DFT results

Ge₅C [I4̄m2, #119], neutral Ge vacancy (site 1 of 3), 30-atom supercell; PBEsol; mean radial displacement of the defect's first coordination shell (positive outward) -0.448 Å; largest displacement magnitude among host-lattice atoms 0.526 Å
AlRhTh [P31m, #157], neutral Rh vacancy (next to 6 Al and 3 Th), 27-atom supercell; r2SCAN; mean radial displacement of the defect's first coordination shell (positive outward) -0.001 Å; largest displacement magnitude among host-lattice atoms 0.078 Å